Computed values

A Ti_V center (site 3 of 3) in Ta4V3Rh in P4/mmm, #123 (1 in 12) was studied in PBEsol, where its substitution energy E_sub equals 0.33 eV.
La2Pt8NiPd in P-6m2, #187 was studied in HSE06, where its volume per atom equals 18.1 Å³ per atom.
The (11-20) surface of RbLiRhF6 in P312 (5.3 Å film) was studied in r2SCAN, where its ⟨dNN⟩ equals 1.928 Å, its film thickness (nucleus to nucleus) equals 4.931 Å and its closest atom–atom distance equals 1.702 Å.
Ba5Au2Bi in Fmmm was studied in vdW-DF3-opt2, where its calculated energy gap between occupied and unoccupied states equals 0.000 eV.
The (010) surface of CuHgInTe3 in Cm (11.1 Å film) was studied in HISS, where its E_vac − E_CBM equals 3.87 eV.
CaCu2O4 in Pmna, #53 was studied in AM05 (remark: doubtful: it includes the strain energy of another functional's geometry), where its E_f equals -1.24 eV atom⁻¹.
ScTiSnN in P63mc, #186 was studied in OFR2, where its DOS near EF (about ±0.4 eV) equals 0.512 states/eV per atom.
Within SevenNet-l3i5 (machine-learned potential), Cd2SnSiP4 in I-4, #82 is found to have a volume per atom of 23.9 Å³ per atom.
Within r2SCAN, a (110)-oriented surface of SrGeN2 in I-42d, #122 (8.0 Å film) is found to have a calculated E_gap of 2.14 eV.
Within HSE06, Sc3Hf3MnBi2 in P-62m is found to have a DOS near EF (about ±0.4 eV) of 0.495 states/eV per atom, a spin polarisation near the Fermi level of 41.96 % and a maximum local spin moment of 3.158 μB.
Within PBEsol, a (100)-oriented surface of ScHf2Si2 in P4/mbm, #127 (10.5 Å film) is found to have a DOS near EF (about ±0.2 eV) of 1.046 states/eV per atom.
Within HSE06, an Ir_Si center in γ-Ni2SiO4 (1 in 4) is found to have an a-axis lattice constant of 8.146 Å, an average nearest-neighbor distance at the 4-coordinate dopant site of 1.916 Å and a relative change in volume per atom of 3.710 %.
A Re_Pd center (site 2 of 2) in TiAl3-type Pd3In (1 in 24) was studied in HISS, where its DOS near EF (about ±0.4 eV) equals 0.347 states/eV per atom.
A Sn_Ge center (site 2 of 3) in CaGeO3 wollastonite in P-1, #2 (1 in 6) was studied in r²SCAN0, where its calculated widest DOS gap near the Fermi level EF equals 6.165 eV and its calculated energy gap between occupied and unoccupied states equals 6.165 eV.
A slab cut parallel to the (010) plane of YbF3 (about 10 Å thick, with Br for the outermost F) was studied in HSE06 (remark: doubtful: the result may owe much to the strain of another method's geometry; 4f levels left out), where its E_vac − E_CBM equals 5.44 eV.
A (100)-oriented surface of SnSi3 in Pmmn, #59 (6.0 Å film, hydrogen-capped) was studied in HSE06, where its ionization potential (IP) equals 5.19 eV.
Within r²SCAN+rVV10, the (100) surface of Mg2Rh2Al in P4/mbm (12.6 Å film) is found to have a DOS near EF (about ±0.2 eV) of 0.392 states/eV per atom.
Within MS1, an In_Si center (site 2 of 4) in HfTi4Mo3Si8 in Pmm2, #25 (1 in 16) (remark: doubtful: it includes the strain energy of another functional's geometry) is found to have a substitution energy E_sub of 1.05 eV.
Within LDA, a V_Pt (q = 0) center (site 4 of 4) in Ti2Pt9In in P4/mmm, #123 (24-atom cell) is found to have a DOS near EF (about ±0.4 eV) of 0.439 states/eV per atom.
Within r2SCAN, a W_Cd center in cubic CdS in F-43m, #216 (1 in 16) (remark: doubtful) is found to have a cell spin magnetic moment of 0.062 μB and a maximum local spin moment of 0.067 μB.
Within LDA, a (001) film of LaCoGe2 (about 8 Å thick, with Cu for the outermost Co) is found to have a vacuum work function of 4.07 eV.
Within HSE06, a (11-20)-oriented surface of NiCu5 in P-3m1, #164 (7.5 Å film) (remark: doubtful) is found to have a vacuum work function of 4.28 eV.
A (001)-oriented surface of LaNiAu2 in Cmcm, #63 (15.0 Å film) was studied in PBEsol, where its surface formation energy equals 1.36 J m-2.
Within r²SCAN+rVV10, Re substituting for Mg in Mg2SiO4 in Fd-3m (1 in 8) (remark: doubtful: it includes the strain energy of another functional's geometry) is found to have a substitution energy E_sub of 7.18 eV.
An Al_Sn center in Hf2ZrSnSe8 in P3m1, #156 (1 in 4) was studied in HSE06+D3(BJ), where its calculated widest DOS gap near the Fermi level EF equals 0.849 eV, its calculated energy gap between occupied and unoccupied states equals 0.000 eV and its maximum local spin moment equals 0.130 μB.
A P_N center (next to 1 Nb, 3 Ta and 2 V) in Ta2NbVN4 in Pmm2, #25 (1 in 16) was studied in r2SCAN, where its a-axis lattice constant equals 2.937 Å, its b lattice parameter equals 5.701 Å, its lattice constant c equals 5.069 Å, its average nearest-neighbor distance at the 6-coordinate dopant site equals 2.324 Å and its relative change in volume per atom equals 3.078 %.
Within SCAN0, Ni2AsPO8 in Imm2, #44 is found to have a maximum local spin moment of 1.284 μB.
ScMnS2 in P4/mmm, #123 was studied in RPA@PBEsol (remark: doubtful: it includes the strain energy of another functional's geometry), where its formation energy referenced to the Fm-3m phases of ScS and MnS equals -20.86 meV/atom.
A Sr_i (q = 0) center in Sr2IrPt3Ge4 in P-4m2, #115 (30-atom cell, from the pure elements) was studied in PET-MAD-S 1.6 (machine-learned potential), where its E_f equals 3.85 eV.
Within r2SCAN, a Pd_S (q = 0) center in Pd6S in P-31c, #163 (42-atom cell) is found to have a DOS near EF (about ±0.4 eV) of 0.715 states/eV per atom.
Within optB86b-vdW, I substituting for Se in Ca4SeTe3 in Cmmm (1 in 4) (remark: doubtful: it includes the strain energy of another functional's geometry) is found to have a substitution energy E_sub of 1.07 eV.
Ti2Mo3 in R-3m, #166 was studied in BEEF-vdW, where its DOS near EF (about ±0.2 eV) equals 0.991 states/eV per atom.